Q: What does rVV10 give for ZrSnS2Se2 in C2/m?
A: The average volume per atom is 25 Å³/atom.